We ran r2SCAN+rVV10 on the band of the C-H stretch of CH3 bonded to Si (one mode per cell) at the reacting site after the step O-H* + HfCl4 → O-HfCl3* + HCl on trimethylsilylated α-cristobalite SiO2(101) (2.4 OSiMe3/nm², 2.4 OH/nm²) (in-plane cell area of 1.6 nm²) (remark: such values missed their lab check in r2SCAN+rVV10; one of several forms of this termination; the product may have lower forms) and found that its harmonic wavenumber is 3087 cm-1, its anharmonic wavenumber (Morse estimate) is 2962 cm-1 and its harmonic wavenumber with D in place of H is 2271 cm-1.